Q: What does r2SCAN give for the (010) face of SrI2 [Pbca, #61] (15.2 Å slab)?
A: The electron affinity χ is 2.54 eV.

Q: What does HISS give for the (010) face of BaAu2SnS4 [I222, #23] (7.7 Å slab)?
A: The electron affinity χ is 3.80 eV.

Q: What does optB88-vdW give for the (101) surface of AgPbSeF [P4/nmm] (11.2 Å film)?
A: The electron affinity χ is 4.13 eV.

Q: What does HISS+SOC give for the (110) face of La2AgP2O [C2/m, #12] (4.0 Å slab)?
A: The electron affinity χ is 1.89 eV.

Q: What does r2SCAN give for the (11-20) surface of CsRbO [R3m] (10.3 Å film)?
A: The electron affinity χ is 1.12 eV.

Task: estimate the vdW-DF-cx result for the (101) face of MgS [P42/mnm, #136] (10.5 Å slab).
Answer: electron affinity χ 3.21 eV

Task: estimate the HSEsol+SOC result for a sheet of BiSe2 [C2/m] (3 layers).
Answer: electron affinity χ 4.41 eV

Q: What does HSE06 give for the (11-20) face of ordered LaP0.5As0.5 [R-3m, #166] (4.3 Å slab) (remark: doubtful: this k-mesh is coarse for a metal)?
A: The electron affinity χ is 2.32 eV.

Q: What does r2SCAN give for the (11-20) surface of MgCN2 [R-3m] (4.9 Å film)?
A: The electron affinity χ is 1.66 eV.

Task: estimate the r2SCAN result for the (101) face of SrBe2P2 [I4/mmm, #139] (10.5 Å slab).
Answer: electron affinity χ 3.82 eV

Q: What does r²SCAN+rVV10 give for the (010) face of Sr2ZrO4 [Pbam, #55] (10.2 Å slab)?
A: The electron affinity χ is 1.15 eV.

Q: What does HSE06 give for the point defect Te_As in a sheet of AsP3 (1 out of 12) (remark: doubtful)?
A: The electron affinity χ is 4.17 eV.

Q: What does r2SCAN give for the (110) face of ordered AlP0.5As0.5 [I-42d, #122] (3.9 Å slab)?
A: The electron affinity χ is 3.62 eV.

Task: estimate the PBEsol result for the (010) surface of Zr2CoS4 [Cm] (5.4 Å film).
Answer: electron affinity χ 4.46 eV

Q: What does PBEsol give for the (100) face of PbO2 [Pnma, #62] (8.1 Å slab)?
A: The electron affinity χ is 6.97 eV.

Task: estimate the r²SCAN+D3(BJ) result for the (110) surface of LaTaN2O [Pmc21] (9.9 Å film).
Answer: electron affinity χ 3.53 eV

Q: What does LDA give for the (101) face of alpha-NaAlH4 (4.5 Å slab)?
A: The electron affinity χ is 2.07 eV.

Q: What does HSEsol give for a slab cut parallel to the (311) plane of Li2O (≈14 Å thick, Li → Na substitution at the outermost Li sites)?
A: The electron affinity χ is 1.03 eV.

Q: What does vdW-DF-C09 give for a sheet of CaOCl [C2/m] (2 layers)?
A: The electron affinity χ is 4.76 eV.

Q: What does r²SCAN+SOC give for the (001) face of tetragonal LiLuF4 (10.5 Å slab)?
A: The electron affinity χ is 1.60 eV.

Task: estimate the SCAN+rVV10 result for the (010) face of In2GaP2As [Cm, #8] (8.2 Å slab).
Answer: electron affinity χ 3.87 eV

Q: What does PBEsol give for the (110) face of SrAsH [P21/m, #11] (12.6 Å slab)?
A: The electron affinity χ is 2.99 eV.

Q: What does LDA give for the (010) face of ordered Mg0.2Zn0.8Se0.8Te0.2 [Imm2, #44] (6.1 Å slab)?
A: The electron affinity χ is 3.91 eV.

Q: What does LAK give for a sheet of Sb2STe2 (remark: doubtful)?
A: The electron affinity χ is 4.38 eV.